Simulation summary

[scalar-relativistic r²SCAN] isolated system of one neutral helium atom and one neutral tin atom, b = 0 trajectory on the lowest electronic state found, as a function of relative translational energy (remark: not checked against measurements): classical turning point at 1000 eV = 0.2832 Å, classical turning point at 3000 eV = 0.1605 Å
[rev-vdW-DF2] the reaction SiH2CH3* → CH3* + SiH2* on Si-terminated TaSi2(10-12) (remark: not checked against measurements): energy of reaction with all species adsorbed separately = 0.00 eV
[optB88-vdW//rev-vdW-DF2] decomposition of C2H4* to CH2CH* + H* over Al/Sc-terminated Al3Sc(111) in the presence of preadsorbed atomic nitrogen (13.8 atoms/nm²), periodic surface cell of 1.16 square nanometres (remark: the same calculation in rev-vdW-DF2 missed its lab check on clean surfaces' barriers; the layer has a lower arrangement that the search missed; the barrier may be too high, as the path starts above the reactants' lowest state; the surface itself rearranges; counts from the reactant's rearranged layer; the top may be too high, as its layer is in a higher form than the reactant's; the layer is metastable): apparent activation barrier, referenced to the gas-phase reactant = 0.44 eV, transition-state energy relative to that on the clean surface, both referenced to the gas phase = 0.37 eV
[DFT-r2SCAN] a-InGaZnO (In:Ga:Zn = 1:1:4), O atom (bonded to 1 Ga and 2 Zn; 3.01 Å from the defect) at an O vacancy (charge +2; the missing O was bonded to 4 Zn; nearest metals Zn at 2.0 Å, Zn at 2.1 Å, Zn at 2.2 Å, Zn at 2.8 Å and Zn at 3.3 Å) (remark: not checked against measurements; a learned potential made the glass; without the cell's charged background, about 0.2 eV higher per unit of positive charge; with the core hole its sign may differ): initial-state contribution to the O 1s binding energy shift from the average over O atoms in the defect-free film = -0.37 eV, change in the atom's initial-state O 1s binding energy on introducing the defect = 0.00 eV
[optB88-vdW//rev-vdW-DF2] the reaction cyclo[CCCH2CH2CCHCH2CH2]* + O* → cyclo[CCCH2CH2CHCCH2CH]* + OH* on Ir(211) (remark: not checked against measurements): energy of reaction with all species adsorbed separately = 0.08 eV
[optB88-vdW//r²SCAN+rVV10] a-Al2O3 slab with 7.2 surface OH per nm², dicarbonyl(cyclopentadienyl)(ethyl)ruthenium adsorbed, 1.11 nm² periodic slab model (remark: not checked against measurements; includes a surface proton's move; one patch of a glass that a learned potential made; the slab has a lower form): molecular E_ads, negative for exothermic adsorption = -1.05 eV
[DD-PBE0] interstitial H in amorphous In-Ga-Zn oxide (In:Ga:Zn = 10:1:1), Fermi level at the conduction band minimum, against ½H2 (remark: a learned potential made the glass; not checked against measurements): site-to-site standard deviation of the formation energy in charge state +1 = 0.25 eV, width (standard deviation) of the distribution of formation energies over sites for charge -1 (hydride centers only at -1) = 0.39 eV
[PBEsol ΔSCF on r²SCAN+rVV10 geometries] α-cristobalite SiO2(101) with 4.9 single silanols per nm², O atom (bonded to C and Al; accepting an H bond from O; one of 2 alike) of intact adsorbed Al(OMe)3, coverage 0.61 per nm² (remark: its lab check passed, but had no case like this): O 1s XPS peak position on a binding-energy scale zeroed at the adsorbate-free surface's vacuum level and calibrated with one measured line = 537.15 eV, O 1s chemical shift referenced to the substrate's own O 1s line = -0.79 eV
[one-shot HSE06 on r²SCAN+rVV10 orbitals and geometries] vacuum-separated ZrO2 (011) slab containing 8 cation layers and constructed from the monoclinic structure (space group P21/c), added O coverage of 1 per 38 Å² on each face, bound as peroxide (remark: not checked against measurements; the k-mesh can miss a band edge): mean ionization potential (IP) of the top and bottom surfaces = 7.74 eV, average electron affinity (EA) of the top and bottom surfaces = 2.57 eV, calculated electronic band gap (counting any surface states) = 5.16 eV
[ωB97M-V//ωB97X-D3(BJ)] the gas-phase dissociation Zr(CH2Ph)Cl3⁻ (rearranged) → Zr(CH2Ph)Cl2 + Cl⁻ (remark: not checked against measurements): energy change on dissociation at 0 K = 2.53 eV
[ωB97M-V/SMD//B3LYP-D4] In-O bond breaking by HCl(aq) in In2O3 modeled as an In(OH)2(H2O)-OIn(OH)2(H2O) cluster, 3 extra explicit H2O, [preassociated etchant] = 1 M, via initial coordination of the entering group to the metal (remark: this method missed its lab check; includes the metal's uptake of water; the metal may hold too few waters; forms with a further bridge, which can be much lower, were left out): ΔGRC relative to isolated reactants (T = 25 °C) = -83.5 kJ/mol, G(TS1) − G(separated reactants) for In–Cl formation at 25 °C = -69.4 kJ/mol, relative Gibbs energy ΔG of the intermediate (bond uncleaved, incoming non-water group bound to the metal, 25 °C, separated reactants as zero) = -109.6 kJ/mol, G(TS2) − G(separated reactants) for In–O bond breaking with H transfer at 25 °C = -73.0 kJ/mol, ΔGPC relative to isolated reactants (T = 25 °C) = -80.1 kJ/mol
[r²SCAN on r²SCAN+rVV10 geometries] hydrogen-free silicon oxycarbide glass with 9 atomic percent carbon (simulated as Si42C10O64), one Ne atom, closest guest–host pair Ne···O at 2.97 Å, in one cell's bottleneck, bounded by a ring of 14 Si, 1 C and 13 O and centred 2.97 Å from the nearest atom of the glass without the guest (remark: not checked against measurements; the glass is a bond-switching model; the top is approximate, as no saddle converged): activation energy of permeability (peak of the lowest-barrier path across the glass, gas-phase reference) = -0.02 eV, Ea for diffusion (highest transition state on the easiest route through the glass vs. the most stable site) = 0.03 eV
[TASK] O vacancy next to 2 substitutional N on 2 neighboring O sites, near the interface of amorphous Al2O3 on amorphous InGaZnO4, at a depth of 1.5 Å in amorphous InGaZnO4 from interface 1 (remark: one site in one model; shallow levels aren't counted): stable charge state at the VBM of amorphous InGaZnO4 = 3 e, thermodynamically stable charge state for EF at the a-InGaZnO4 CBM = 0.00 e
[CCSD(T)//ωB97X-D3(BJ)] gas-phase ion-pair formation e⁻ + BMe2(NSi2H6) → BMe(NSi2H6)⁺ + CH3⁻ + e⁻ (remark: not checked against measurements): thermochemical threshold at 0 K = 9.74 eV
[DFT (LDA)] Mg-alloyed BaTiO3 perovskite with 1 Mg on the Ba sublattice per 8 formula units, fully optimized at 0 GPa, space group P4mm, pseudocubic axes chosen so that a ≤ b ≤ c (remark: not checked against measurements; includes local shifts around the defects): average polar shift of Ti in the a direction = 0.000 Å, mean Ti polar displacement along the b axis = 0.000 Å, average c-axis polar displacement of titanium atoms = 0.185 Å
[HSE06 ΔSCF on r²SCAN geometries] wurtzite ZnO (space group P63mc), Al on Zn's site next to Li on Zn's site, charge 0, atom: O with 1 Al at 1.76 Å, 2 Zn at 1.99 Å and 1 Li at 2.10 Å, 1.8 Å from the defect (remark: such values missed their lab check): ΔEB(O 1s) relative to the perfect crystal = 0.17 eV
[optB86b-vdW] vdW stack of 4 MoSe2 monolayers in an AbA/BcB/CbC/AcA arrangement, site letters run upward through the stack, cations lowercase and anions uppercase (remark: not checked against measurements): VB edge position relative to E_vac on the upper side = -5.165 eV, CBM energy referenced to the top-surface vacuum level = -4.202 eV
[optB88-vdW//rev-vdW-DF2] loss of one Cl atom from adsorbed Nb(CH3)3Cl2 to the surface, forming Nb(CH3)3Cl* and Cl*, on Si-terminated NbSi2(10-12) (remark: this method puts whole depositions too far uphill): energy of reaction with all species adsorbed separately = -0.46 eV
[PBEsol + dilute-defect thermodynamics with r²SCAN vibrations] molybdenum silicide Mo5Si3 (space group I4/mcm), molybdenum on the silicon site (Mo_Si), on the 8-fold Wyckoff site (m.2m) (remark: not checked against measurements): log10 of the equilibrium defect concentration per lattice site at 400 °C in the stoichiometric crystal = -9.0, log10 of the equilibrium defect concentration per lattice site at 400 °C with 0.2 at.% excess Mo = -2.7, log10 of the equilibrium defect concentration per lattice site at 400 °C with 0.2 at.% excess Si = -15.3
[rev-vdW-DF2//r²SCAN+rVV10] clean tungsten (110) surface, reaction Hf(OtBu)4 → Hf(OtBu)3* + OtBu* (Hf(OtBu)4 = tetrakis(tert-butoxo)hafnium) at a full inhibitor layer of butanal (bound by butanal → C4H7O* + ½ H2; 4.0 per nm²), less one molecule per cell,, 1.48 nm² periodic slab model (remark: not checked against measurements; from a constrained structure, not a true saddle): energy of the transition state with respect to the separated reactants = 2.30 eV, surface reaction barrier starting from the adsorbed state = 3.25 eV, ΔE‡ shift of the TS level by the inhibitor (inhibited − uninhibited, best site on each) = 4.53 eV
[transition-state theory on PBEsol with r²SCAN+rVV10's prefactor] isolated Cu adatom at an Si-alloyed close-packed step edge on Cu(100) (Si in alternate edge sites) (remark: the same calculation in r2SCAN+rVV10 missed its lab check on barriers; the added element's arrangement is assumed; the prefactor is assumed, and may be tenfold off): push-out rate per path for descending the step at 25 °C = 1800 s⁻¹, push-out rate per path for descending the step at 100 °C = 130000 s⁻¹, push-out rate per path for descending the step at 250 °C = 1.8e+07 s⁻¹, push-out rate per path for descending the step at 400 °C = 2.8e+08 s⁻¹
[r²SCAN ΔSCF on r²SCAN+rVV10 geometries] bare amorphous InGaZnO4, C atom (in a molecule with no bond to the surface; bonded to H and 3 F) of intact adsorbed CHF3, coverage 0.86 per nm² (remark: its lab check passed, but had no case like this; one small patch, and a learned potential made the glass; less sure, as electrons probably drifted into a level that the hole pulls down): C 1s XPS peak position on a binding-energy scale zeroed at the adsorbate-free surface's vacuum level and calibrated with one measured line = 298.33 eV
[DFT-r2SCAN] Al-La compound Al2La (space group Fd-3m), off-center substitutional Cl at the Al site: point-defect relaxation volume from a 192-site supercell calculation = 10.7 Å³, distance from the point-defect atom to the closest aluminum atom = 2.64 Å, Cl defect-atom offset from the site center, Δr = 0.68 Å, Q_Bader(Cl), defect atom = -0.95 e
[optB88-vdW//rev-vdW-DF2] reaction CN* → C* + N* on Si-terminated hexagonal MoSi2(10-11) (remark: not checked against measurements; the surface itself rearranges): energy of reaction with all species adsorbed separately = 0.02 eV
[a collision-limit estimate on CCSD(T)//PBE0-D3(BJ)] gas-phase reaction SiBr4 → SiBr3 + Br (remark: not checked against measurements): log10 of the upper-bound first-order rate constant (s⁻¹) in the high-pressure limit at 200 °C = -22.7, log10 of the upper-bound first-order rate constant (s⁻¹) in the high-pressure limit at 300 °C = -15.6, log10 of the upper-bound first-order rate constant (s⁻¹) in the high-pressure limit at 400 °C = -10.7
[DFT-r2SCAN] indium zinc oxide (amorphous, 2 In per 1 Zn), In atom (with a share of the trapped electrons; neighbours O at 2.16, 2.17 and 2.20 Å; nearest metal In at 3.33 Å; 1.71 Å from the defect) at an O vacancy (charge 0; the missing O was bonded to 3 In; nearest metals In at 1.7 Å, In at 1.8 Å, In at 2.8 Å, In at 3.3 Å and In at 3.7 Å) (remark: a learned potential made the glass): defect-induced increase in the s-electron population of the atom's sphere = 0.10
[DFT-r2SCAN] a-InGaZnO (In:Ga:Zn = 1:1:2), O atom (bonded to 1 In, 1 Ga and 2 Zn; 2.95 Å from the defect) at interstitial H (charge -1; as H on metal; nearest metals Zn at 1.7 Å, Zn at 1.8 Å, Ga at 2.2 Å, Zn at 2.9 Å and Zn at 3.1 Å) (remark: such values missed their lab check; a learned potential made the glass; usually not the lowest form at this charge; includes a lasting rearrangement of the glass): oxygen-17 quadrupolar coupling C_Q = 2.37 MHz, quadrupole asymmetry parameter η = 0.20
[r²SCAN-D4/SMD//B3LYP-D4 with 12 explicit outer waters] aqueous half-reaction [Ru(NH3)3(H2O)3]³⁺ + e⁻ ⇌ [Ru(NH3)3(H2O)3]²⁺ (remark: the method's mean absolute error on like measurements is 0.30 V): standard half-cell reduction potential versus SHE = -0.04 V
[PBEsol on r²SCAN+rVV10 geometries] N in place of O at the 180° domain wall on (010) in polar orthorhombic (Pca21) Hf0.5Zr0.5O2, with the tetragonal pattern kept and the polar layers in register, cations ordered in planes that alternate along c, charge -1, defect at (0.25, 0.25, 0.25) of the non-polar parent's cell, 4-fold O site, one defect per 53 Å² of wall (remark: not checked against measurements; uncorrected for its images' field, which can attract the wall): Eb to the domain wall (positive if attractive) = 0.005 eV, absolute difference in defect energy between the two domains = 0.009 eV
[optB88-vdW//rev-vdW-DF2] niobium boride Nb5B6 (space group Cmmm) (remark: not checked against measurements): harmonic formation enthalpy at 298 K = -0.754 eV atom⁻¹
[r²SCAN+rVV10] (Ca, Hf)-codoped w-AlN with Ca on 16.7% and Hf on 16.7% of cation sites, (0001) thin film under -1% biaxial strain, one quasirandom Al32Ca8Hf8N48 supercell (remark: this method missed its lab check): ε∞ perpendicular to c = 4.95, εzz^∞ (z ∥ c) = 5.11
[r²SCAN-D4//ωB97X-D3(BJ)] gas-phase dissociative ionization e⁻ + MoCpCl(CO)3 → MoCl(CO)3⁺ + Cp + 2 e⁻ (remark: not checked against measurements): thermochemical threshold at 0 K = 11.64 eV